DFT results

crystal  symmetry  case  functional  remark  result
tetragonal Hf2ZnIn  P4/mmm  (1 1 0)-oriented surface, 8.5 Å thick film  r²SCAN+SOC  doubtful: it includes the strain energy of another functional's geometry  surface energy per unit area 1.58 J/m2
hcp Co  P63/mmc  (0001)-oriented surface, 17.9 Å thick film  LDA (VWN)  -  mean density of states in a window of roughly ±0.2 eV centred on EF 0.898 states/eV per atom; spin polarization around the Fermi energy -60.10 %; maximum local spin moment 1.700 μB
tetragonal Zr4Pd3PtIn8  I4/mmm  -  r²SCAN+SOC  -  mean density of states in a window of roughly ±0.4 eV centred on EF 0.424 states/eV per atom
monoclinic ordered Hf0.5Ti0.5SSe  P2/m  neutral antisite Se on the S sublattice, simulation box of 24 atoms  r²SCAN+D3(BJ)  -  mean radial displacement of the defect's first coordination shell (positive outward) 0.035 Å; max. displacement of host atoms 0.037 Å
orthorhombic Rb2PdPtO4  Amm2  -  PBEsol  without LO-TO splitting  highest Γ-point phonon frequency 623 1/cm
monoclinic ordered Hg0.5Zn0.5S0.75Se0.25  Cm  -  HSE06  -  calculated energy gap 1.38 eV
tetragonal Co2Zn2Ga  P4/mbm  (1 0 0)-oriented surface, 5.9 Å thick film  r2SCAN  doubtful: this method may have relaxed the cell to another structure than the given one  work function Φ 4.48 eV
Ba2ZnO3  C2/c  -  HSE06  -  calculated widest band gap in the vicinity of the Fermi level 4.437 eV; calculated energy of the lowest unoccupied state relative to the highest occupied state 4.437 eV
rhombohedral MgB  R-3m  neutral B self-interstitial, 52-atom cell, B-rich growth conditions  LDA  doubtful: it includes the strain energy of another functional's geometry  formation energy E_f 1.81 eV
tetragonal CsRb2IrO4  I-4m2  neutral O monovacancy, simulation box of 32 atoms  vdW-DF-C09  doubtful: the moment doesn't fit the electron count, so bands are partly filled on this k-mesh  total spin magnetic moment of the cell 7.785 μB; maximum local spin moment 1.152 μB
monoclinic InAl5Sb6  Pm  neutral antisite Sb on the Al sublattice (site 5 of 5), simulation box of 24 atoms  r²SCAN+rVV10  -  calculated energy of the lowest unoccupied state relative to the highest occupied state 0.000 eV
AgInBi  F-43m  (110) surface, 12.0 Å film  r2SCAN  -  work function Φ 4.27 eV
LaRhNiP2  P4/nmm  (100) surface, 6.1 Å film  HSE06  doubtful  work function Φ 3.74 eV
monoclinic ordered Ag2Te0.5SeS1.5  C2/m  -  PET-OMat-S (machine-learned potential)  -  E_f 0.00 eV per atom
SiGe  C2  (100) surface, 3.5 Å film, hydrogen-capped  HSE06  -  calculated min. direct gap 4.595 eV
CdSb2  I4122  -  HSE06  -  calculated widest band gap in the vicinity of the Fermi level 0.393 eV; calculated energy of the lowest unoccupied state relative to the highest occupied state 0.393 eV